r2SCAN predicts that Ir₉FeZr₂ (space group P4/mmm) has a mean Bader charge (Zr) of 1.86 e, a mean Bader charge (Fe) of 0.93 e and a mean Bader charge (Ir) of -0.52 e.
r2SCAN gives Ta2Ni2Ga (space group Cmmm) a mean Bader charge (Ta) of 0.92 e, a mean Bader charge (Ni) of -0.74 e and a mean Bader charge (Ga) of -0.37 e.
r2SCAN predicts that Zn₆Au₃Y₂ (space group P6̄2m) has a mean Bader charge (Y) of 1.85 e, a mean Bader charge (Au) of -1.40 e and a mean Bader charge (Zn) of 0.08 e.
r2SCAN predicts that FeNiP6 (space group C2/m) has a mean Bader charge (Fe) of 0.31 e, a mean Bader charge (Ni) of 0.17 e and a mean Bader charge (P) of -0.08 e.
r2SCAN+U gives MoTiZrO₆ (space group Pc) a mean Bader charge (Zr) of 2.71 e, a mean Bader charge (Ti) of 2.42 e, a mean Bader charge (Mo) of 2.41 e and a mean Bader charge (O) of -1.26 e.
r2SCAN+U+rVV10 predicts that ZnNi2O3(O2) (space group Pmmn) has a mean Bader charge (Zn) of 1.37 e, a mean Bader charge (Ni) of 1.36 e and a mean Bader charge (O) of -0.82 e.
r2SCAN+rVV10 gives CuVO₇Se₂ (space group P2₁/c) a mean Bader charge (Cu) of 1.26 e, a mean Bader charge (V) of 2.14 e, a mean Bader charge (Se) of 2.10 e and a mean Bader charge (O) of -1.09 e.
r2SCAN+rVV10 predicts that BiXeF₉ (space group P1̄) has a mean Bader charge (Bi) of 3.00 e, a mean Bader charge (Xe) of 2.38 e and a mean Bader charge (F) of -0.60 e.
r2SCAN+rVV10 gives C14H8N2S2 (space group P21/c) a mean Bader charge (C) of 0.10 e, a mean Bader charge (H) of 0.07 e, a mean Bader charge (N) of -1.26 e and a mean Bader charge (S) of 0.31 e.
r2SCAN+rVV10 predicts that CdGaIBr4 (space group C2/m) has a mean Bader charge (Cd) of 0.93 e, a mean Bader charge (Ga) of 1.40 e, a mean Bader charge (I) of -0.35 e and a mean Bader charge (Br) of -0.50 e.
r2SCAN predicts that YSc2Al2 (space group Cmcm) has a mean Bader charge (Al) of -1.54 e.
r2SCAN+U+rVV10 gives K2MnBr6 (space group P21/c) a mean Bader charge (K) of 0.87 e, a mean Bader charge (Mn) of 1.43 e and a mean Bader charge (Br) of -0.53 e.
r2SCAN+rVV10 predicts that PbSe2 (space group Pa-3) has a mean Bader charge (Pb) of 0.94 e and a mean Bader charge (Se) of -0.47 e.
r2SCAN predicts that barium hexafluoroiridate(IV) (space group R3̄) has a mean Bader charge (Ba) of 1.79 e, a mean Bader charge (Ir) of 2.15 e and a mean Bader charge (F) of -0.66 e.
r2SCAN+U gives Cu2Fe3Sb(PO4)6 (space group P1) a mean Bader charge (Cu) of 1.38 e, a mean Bader charge (Fe) of 2.07 e, a mean Bader charge (Sb) of 3.25 e, a mean Bader charge (P) of 3.90 e and a mean Bader charge (O) of -1.48 e.
r2SCAN predicts that Pd₃RuLa₄ (space group Pmm2) has a mean Bader charge (La) of 1.30 e, a mean Bader charge (Ru) of -1.34 e and a mean Bader charge (Pd) of -1.29 e.
r2SCAN+rVV10 predicts that BaYSe2 (space group R3m) has a mean Bader charge (Ba) of 1.18 e, a mean Bader charge (Y) of 1.82 e and a mean Bader charge (Se) of -1.50 e.
r2SCAN+rVV10 gives cubic antiperovskite K₃OBr a mean Bader charge (K) of 0.79 e, a mean Bader charge (O) of -1.52 e and a mean Bader charge (Br) of -0.86 e.
r2SCAN predicts that Y2MgGa (space group P4/mmm) has a mean Bader charge (Y) of 1.27 e, a mean Bader charge (Mg) of -0.61 e and a mean Bader charge (Ga) of -1.93 e.
r2SCAN+rVV10 gives In₄Mn₄Se₅S₅ (space group Cm) a mean Bader charge (Mn) of 1.28 e, a mean Bader charge (In) of 1.15 e, a mean Bader charge (Se) of -0.80 e and a mean Bader charge (S) of -1.15 e.
r2SCAN gives AlRhTi (space group P6₃/mmc) a mean Bader charge (Ti) of 1.20 e, a mean Bader charge (Rh) of -2.63 e and a mean Bader charge (Al) of 1.43 e.
r2SCAN+rVV10 predicts that C₂₆H₃₂N₄O₈Zn (space group P1̄) has a mean Bader charge (N) of -1.15 e, a mean Bader charge (H) of 0.13 e, a mean Bader charge (Zn) of 1.28 e, a mean Bader charge (C) of 0.36 e and a mean Bader charge (O) of -1.26 e.
r2SCAN+rVV10 gives GdRbTe₄ (space group P4/nbm) a mean Bader charge (Rb) of 0.79 e, a mean Bader charge (Gd) of 1.71 e and a mean Bader charge (Te) of -0.63 e.
r2SCAN+rVV10 predicts that La5AlTe4 (space group I4/m) has a mean Bader charge (La) of 1.46 e, a mean Bader charge (Al) of -1.65 e and a mean Bader charge (Te) of -1.41 e.